First-principles data

Task: estimate the r2SCAN+rVV10 result for Li6 Mg1 Te4 in Fd-3m, no. 227.
Answer: energy of formation -1.1 eV/atom

Experimentally, InF3 (R-3c) has a density of 4.39 g/cm³ (hexagonal, 298 K) and a cohesive energy of 4.31 eV per atom (heats of formation).
Q: What does r²SCAN give for indium trifluoride in R-3c, no. 167?
A: The density is 4.82 g/cm³ and the cohesive energy is 4.06 eV/atom.

Task: estimate the GGA-PBEsol result for the (201) surface of BaPtSi in P213.
Answer: work function 3.2 eV

Task: estimate the r²SCAN result for Al1 As1 Ge15 Hf7 O48 in P1, no. 1.
Answer: net moment 0.0 μB/atom

Task: estimate the r²SCAN result for the (151) Ge1 Hf1 Si1 surface in Cmcm, no. 63.
Answer: work function 4.4 eV

Task: estimate the r²SCAN result for the (001) surface of RbLiO in Pnma.
Answer: semilocal ionisation energy 2.04 eV and semilocal electron affinity -0.97 eV

Task: estimate the r²SCAN result for Cu4 Pb1 Pt8 in I4/mmm, no. 139.
Answer: net moment 0.0 μB/atom

Task: estimate the r²SCAN result for Ba3 O12 Rb1 Re1 V2 in P-3m1, no. 164.
Answer: bulk modulus 50 GPa

Task: estimate the r²SCAN result for Ir1 Mg2 Sr1 in Cmcm, no. 63.
Answer: net moment 0.0 μB/atom

Task: estimate the r²SCAN result for the (100) surface of MnRhPdIn in P21/m.
Answer: work function 4.6 eV

Q: What does r²SCAN give for the (023) Ge1 O6 Zr2 surface in C2/c, no. 15?
A: The surface energy is 1.4 J/m2.

Task: estimate the r2SCAN+rVV10 result for the (110) surface of Re17OsGeAs41 in Cm.
Answer: surface energy 1.1 J/m2